Calculated properties

Q: What does binary-encounter-Bethe (BEB) theory on G0W0 levels//ωB97X-D3(BJ) give for gaseous GaMe2F (name: fluorodimethylgallium) (remark: not checked against measurements)?
A: The electron-impact ionization rate coefficient (Maxwellian electrons, kT = 2 eV) is 1.3e-16 m³/s, the electron-impact ionization rate coefficient (Maxwellian electrons, kT = 3 eV) is 1.3e-15 m³/s, the electron-impact ionization rate coefficient (Maxwellian electrons, kT = 5 eV) is 1e-14 m³/s and the electron-impact ionization rate coefficient (Maxwellian electrons, kT = 10 eV) is 6.2e-14 m³/s.

Q: What does PBEsol give for the band of the Si-O stretch of OH bonded to Si (3 modes per cell) at the reacting site before the step O-H* + HfCl4 → O-HfCl3* + HCl on Si(100)-(2×1) with 0.5 ML OH and 0.5 ML H (one of each on every dimer, OH all on one side of the row) (computational cell 1.2 nm² in area)?
A: The harmonic wavenumber (intensity-weighted mean) is 802 cm-1.

Q: What does RPBE on r2SCAN geometries give for one impact of a neutral 50 eV Ar atom on α-cristobalite SiO2(101) with 2.4 OSiMe3 and 2.4 OH per nm² (incident along the normal, on a line that passes 1.79 Å from H 0.4 Å above the top and 1.19 Å from H 0.1 Å below the top, slab at 0 K, at the moment of the greatest force on the projectile) (remark: not checked against measurements; one trajectory, not a mean)?
A: The potential energy (relative to the slab at rest and the projectile far away) is 25.42 eV.

Task: estimate the r2SCAN result for Cr solute in Os in No. 194 (remark: this method missed its lab check on differences between solutes).
Answer: equilibrium activation energy of diffusion by vacancies, from its most stable site 6.30 eV

Task: estimate the HSE06 on r2SCAN geometries result for an In atom (bonded to 5 O; 3.55 Å from the defect) at interstitial H (charge -1; as H on metal; nearest metals Zn at 1.6 Å, Zn at 1.7 Å, In at 3.1 Å, In at 3.4 Å and Zn at 3.4 Å) in amorphous In-Ga-Zn-O (In:Ga:Zn = 5:1:6) (remark: such values missed their lab check, which had only other elements; a learned potential made the glass; usually not the lowest form at this charge; includes a lasting rearrangement of the glass).
Answer: quadrupole coupling C_Q of ¹¹⁵In -220 MHz

Q: What does HSE06//r2SCAN+rVV10 give for initially clean rutile GeO2(110) with 0.9 O atoms per nm² each replaced by 2 F atoms (periodic surface cell, 1.07 nm² in area) (remark: sensitive to the slab's thickness)?
A: The highest occupied level of the slab's upper half (relative to vacuum) is -9.40 eV and the lowest unoccupied level of the slab's upper half (relative to vacuum) is -5.85 eV.

Q: What does r2SCAN give for C on N's site in a stack of amorphous HfO2 and amorphous SiO2 between TiN(001) electrodes with 1.7 more O per nm² (in the electrode's outer plane at interface 1 (with the amorphous HfO2), at a site bonded to 5 Ti, 8.6×10¹³ per cm²) (remark: one site in one model; not checked against measurements)?
A: The formation energy at the electrode's Fermi level (against graphite and N2 molecules) is 2.23 eV.

Task: estimate the harmonic transition-state theory on RPBE//rev-vdW-DF2 result for the dissociation step *SiCl3CH3 → *CH3 + *SiCl3 on the (0001) facet of Co (remark: the path may rise further; only an estimate, as no saddle converged; further bonds break past the saddle; the reactant is unbound in this method, so this means little).
Answer: log10 of the forward rate constant in s⁻¹ (200 °C) -6.8, log10 of the forward rate constant in s⁻¹ (300 °C) -3.6 and log10 of the forward rate constant in s⁻¹ (400 °C) -1.4